DFT results

* cubic InP (F4̄3m): GFN1-xTB (tight binding) bulk modulus 68 GPa; vs observed: bulk modulus 72 GPa (zincblende)
* (100)-oriented BiIn surface (P4/nmm), 12.2 Å film: DFT-PBE (remark: doubtful) density of states within about 0.2 eV of the Fermi level 0.534 states/eV per atom
* YZrCl2 (R3m), sheet, 1 layer: optB88-vdW density of states within about 0.2 eV of the Fermi level 0.917 states/eV per atom
* Zr2TiSe6 (C2/m), Ta substituting for Zr, 1 in 6: r2SCAN+D3(BJ) density of states within about 0.4 eV of the Fermi level 0.310 states/eV per atom